DFT results

As dangling bond (back-bonds to one As, one Ga and one In) near Al2O3 on In0.5Ga0.5As(001) with an As-terminated surface, 1.3 Å into the In0.5Ga0.5As from interface 1, the upper As-terminated (001) face of In0.5Ga0.5As against Al2O3, total charge 0, reaction: As-H + H2O → As-OH + H2 by r2SCAN (remark: one path at one site in one model; an end point may not be fully relaxed; more than one step, with one saddle converged; not checked against measurements) -> saddle-point energy measured from the neutral passivated site and a gas-phase H2O molecule at infinite separation 1.19 eV
SiO2 on (001)-oriented Si (structure model 2), Si dangling bond (backed by three Si, a centre of the Pb family) near the interface, 1.2 Å into the Si from interface 2, total charge 0, reaction: Si-H + H2O → Si-OH + H2 by HISS (remark: one path at one site in one model; a route with other bond changes is lower; not checked against measurements) -> saddle-point energy measured from the neutral passivated site and a gas-phase H2O molecule at infinite separation 2.52 eV